B4 ZnO, complex formed by a N-for-O substitution and a S-for-O substitution, charge +2, spin 1/2, about C1 symmetry, nucleus: Zn with 2 O at 1.85 to 1.86 Å, 1 N at 2.07 Å and 1 S at 2.38 Å, 2.07 Å from the atom with the most spin by PBEsol on HSE06 geometries -> zinc-67 nuclear quadrupole coupling constant (NQCC) 52.5 MHz, atomic spin population (Voronoi partitioning) 0.058 electrons